Computed values

formula	system	theory	remark	U_eff (q = +1) [eV]
O interstitial near the Al<sub>2</sub>O<sub>3</sub>/GaN(0001) interface	5.9 Å into the GaN from interface 1, the Ga face, (0001), of GaN against Al2O3, bonded to 4 Ga at charge +2, bonded to 3 Ga + 1 N at charge 0	TASK	one site in one model; includes a wider rearrangement of the stack; the defect moves or rebonds away from this site; the same calculation in HSE06 missed its lab check	-0.10